ordered CdS0.6Te0.4 (Cm, #8), Se substitutional on S (site 2 of 3), 1 out of 9 / optB88-vdW / theoretical E_gap (HOMO-LUMO): 0.000 eV
Zn3S2Se (P-4m2, #115), Bi substitutional on Se, 1 out of 8 / DD-RSH-CAM / theoretical E_gap (HOMO-LUMO): 0.000 eV / largest local magnetic moment (spin contribution): 0.264 Bohr magnetons
ordered Sn0.1Ge0.2Si0.7 (P1, #1), neutral missing Si atom (site 2 of 7), 30-site supercell / HSE06 (remark: doubtful: the moment doesn't fit the electron count, so bands are partly filled on this k-mesh) / theoretical E_gap (HOMO-LUMO): 0.000 eV / total spin moment per cell: 1 Bohr magnetons / largest local magnetic moment (spin contribution): 0.195 Bohr magnetons
ordered GaP0.25As0.75 (P3m1, #156), neutral P antisite on the Ga site (site 7 of 8), 48-site supercell / BEEF-vdW / theoretical E_gap (HOMO-LUMO): 0.037 eV